DFT results

Task: estimate the r2SCAN+rVV10 result for OH on NH-terminated TiN(111), with 1 ML NH in the next-layer N sites (molecularly adsorbed at 1.08 per nm²) (remark: an idealized termination; a bond of the surface opens).
Answer: length of the shortest adsorbate-to-surface O-Ti bond 1.82 Å and maximum adsorption-induced O–H bond length change -0.016 Å